DFT results

r²SCAN+D3(BJ) run on Cu₄HfZrSe₆ [Pm, #6] finished: formation energy referenced to the P21/m phases of Cu₂HfSe₃ and Cu₂ZrSe₃ = 0.284 meV atom⁻¹